PdCoO2(0001)/titanium dioxide (101) [I41/amd] / r2SCAN+rVV10 / shortest distance across 1.96 Å / interface dipole -0.80 eV
calcium/N-terminated diamond(110) contact / r2SCAN meta-GGA / interface energy 3.39 J/m²
InGaP (In content 81.25%)/Al0.1875Ga0.8125As0.25P0.75 heterojunction, coherently strained to (110)-oriented GaAs / HSE06+SOC / electron barrier from the first layer into the second 0.244 eV / hole barrier from the first layer into the second 0.040 eV / calculated first layer's gap 1.564 eV / calculated second layer's gap 1.849 eV
nickel monoaluminide (110) deposited on magnesium oxide (100) / r2SCAN+rVV10 with HSE06 band edges (remark: this method failed a lab check: a barrier's change between two metals on one substrate) / electron barrier 3.32 eV / hole barrier 3.37 eV